Simulation summary

## Al3Cu2 [P-3m1], freestanding (11-20) thin film (t = 1.43 nm), 7 atomic layers, 300 K, current along [1-100]
r2SCAN results
remark: not checked against measurements
ballistic conductance per width: 8.84 G₀/nm
ballistic conductance per cross-sectional area: 0.478 ×10¹⁵ S/m²
ratio to the bulk's ballistic conductance per area: 0.855
ratio to the bulk's conductivity (at the same constant relaxation time): 0.635

## VC [Fm-3m], B trapped at a vacancy of V, B next to 4 C, host C displaced off the lattice sites, including the vacancy's formation, B taken from B2H6 with release of H2, removed V referred to the pure element
PBEsol on rescaled r2SCAN geometries results
remark: not checked against measurements; run without spin, though r2SCAN would give the crystal moments
solution energy (without zero-point energy): 3.42 eV
solution energy (with zero-point energy from r2SCAN): 3.10 eV

## zinc-blende indium monophosphide [F-43m], S_P–Mg_In center, in its lowest form at each charge
HSE06 results
lowest principal value of the elastic dipole (positive if it expands the crystal) (charge 0): -1.3 eV
middle principal value of the elastic dipole (positive if it expands the crystal) (charge 0): -1.0 eV
highest principal value of the elastic dipole (positive if it expands the crystal) (charge 0): -1.0 eV

## Zn2SnO4 (P4122):Cl_O 3.12%, 1.5×10²¹ cm⁻³, periodic array of neutral dopants, site beside 3 Zn and 1 Sn, at the undoped r2SCAN lattice, site symmetry 1, no spin-orbit coupling
HSE06 on r2SCAN geometries results
remark: this method missed its lab check
Fermi level above the valence band edge: 4.536 eV
rise of the absorption edge: 1.309 eV
optical effective mass of the electrons: 0.448 m_e
unscreened plasma energy: 2.18 eV

## niobium disilicide [P6222], W diffusion via vacancies, on Nb's site, paired with a vacancy of Nb, rich limits set by the pure elements or spontaneous vacancies, ignoring other compounds
PBEsol on r2SCAN geometries results
remark: the same calculation in r2SCAN missed its lab check; diffusion in real samples may be far faster
activation energy of diffusion with equilibrium vacancies (Nb-rich): 9.06 eV
activation energy of diffusion with equilibrium vacancies (Si-rich): 7.08 eV

## hydroxylated monoclinic HfO2(-111), with 2.3 terminal OH and 2.3 bridging OH per nm², band of the antisymmetric Hf-O stretch of O bonded to three Hf and Mo (mixed with the symmetric Mo-F stretch of F bonded to Hf and Mo; the 2nd highest in wavenumber of 3 such; one mode per cell) at the reacting site after the step O-MoF5* + H2O → O-MoF4(OH)* + HF (earlier: MoF6 binds at O-H and loses F as HF), 1.3 nm² cell
rev-vdW-DF2 results
remark: other bonds also changed, which the equation doesn't show; the product may have lower forms
mean length of the stretching bonds: 2.261 Å

## reaction Ti(CH3)2Cp2* → Ti(CH3)Cp2* + CH3* on Si-terminated C54-TiSi2(111) precovered with 2.8 (Cp) per nm², 1.82 nm² cell
r2SCAN+rVV10//rev-vdW-DF2 results
remark: the same calculation in rev-vdW-DF2 missed its lab check on clean surfaces' barriers; no saddle, and the path may rise further
energy of the proposed path's top above the adsorbed reactant: 0.21 eV

## the reaction Al(CH3)3* → Al(CH3)2* + CH3* on Al-terminated Al3Ta(110) precovered with 3.6 N(CH3)2 per nm², 1.4 nm² cell
optB88-vdW//rev-vdW-DF2 results
remark: the same calculation in rev-vdW-DF2 missed its lab check on clean surfaces' barriers; the saddle has no imaginary mode on a rigid slab; the layer rearranges into a higher form than its reference, and a lower one may exist; the barrier may be too low, as DFT didn't follow the whole path; the saddle is mainly another motion than the bond's breaking; it binds differently on the clean surface; the clean surface's value is doubtful
energy of the transition state less that on the clean surface, both relative to the gas: 1.02 eV